{"formula": "SnGe3Si8", "sg": "P3m1, #156", "case": "P-for-Si substitution (site 5 of 8), 1 in every 24 substituted", "xc": "PBEsol", "a-axis length [Å]": 3.935, "c-axis lattice parameter [Å]": 19.46, "average bond length at the dopant site (4 nearest neighbors) [Å]": 2.397, "ΔV/V (per-atom volumes) [%]": -0.073}
{"formula": "CdMg2ZnO4", "sg": "Pm", "xc": "r2SCAN+D4", "calculated largest E_g near the Fermi energy [eV]": 1.970, "calculated occupied-unoccupied gap [eV]": 1.970}
{"formula": "ordered GaP0.5Sb0.5", "sg": "C2, #5", "xc": "PET-OMAD-S (machine-learned potential)", "volume per atom [Å^3/atom]": 24.0}
{"formula": "MnHfGe", "sg": "P-62m, #189", "xc": "r²SCAN", "D(E) averaged from about 0.2 eV below to about 0.2 eV above E_F [states/eV per atom]": 0.334, "spin polarization near E_F [%]": 44.88, "max. atomic spin moment m_s [μB]": 3.092}
{"formula": "HfZrC2", "sg": "R-3m", "case": "(10-10) surface, 4.7 Å film", "xc": "PBEsol", "vacuum work function [eV]": 3.91}
{"formula": "(10-10) wurtzite indium(III) phosphide surface", "case": "14.5 Å thick film", "xc": "PBEsol", "remark": "doubtful: it includes the strain energy of another functional's geometry", "surface energy σ [J/m2]": 0.59, "observed": "InP (F-43m): surface energy = 0.86 J/m² ((110) face, fracture surface energy)"}
{"formula": "Ti2LaKO6", "sg": "P4/mmm, #123", "case": "Hf-for-La substitution, 1 in every 4 substituted", "xc": "mBJ", "max. atomic spin moment m_s [μB]": 0.123}
{"formula": "Al3InP3As", "sg": "Amm2", "xc": "PBE", "remark": "doubtful: it includes the strain energy of another functional's geometry", "ΔH_mix relative to In4P3As (Amm2) and Al4P3As (Amm2) [meV atom⁻¹]": 27.05}
{"formula": "BiSbTe3", "case": "2D sheet", "xc": "HSE06", "calculated largest E_g near the Fermi energy [eV]": 1.212, "calculated occupied-unoccupied gap [eV]": 1.212}
{"formula": "ThWB4", "sg": "Cmmm", "case": "Y substituting for Th, 1 in 4", "xc": "r²SCAN", "D(E) averaged from about 0.4 eV below to about 0.4 eV above E_F [states/eV per atom]": 0.274}
{"formula": "stishovite (SiO2)", "sg": "P42/mnm", "case": "(100) surface, 8.4 Å film", "xc": "r²SCAN", "IP [eV]": 9.10, "observed": "SiO2 (amorphous): ionisation energy = 9.4 eV"}
{"formula": "GaY3O6", "sg": "R3, #146", "xc": "SevenNet-l3i5 (machine-learned potential)", "ΔE_f [eV/atom]": -3.03}